{"compound": "monoclinic Ge5 Se8 Sn3", "space_group": "Cm", "system": "Cm ordering, 25% unlike pairs", "method": "r2SCAN", "remark": "doubtful: it includes the strain energy of another functional's geometry", "relative energy taking the Cm atomic ordering with 75% unlike-species pairs as zero [meV/atom]": 3.632}
{"compound": "monoclinic Ge1 O4 Si1", "space_group": "Cm", "system": "Cm ordering, 50% unlike pairs", "method": "MACE-MPA-0 (machine-learned potential)", "relative energy taking the Cm atomic ordering with 75% unlike-species pairs as zero [meV/atom]": -0.447}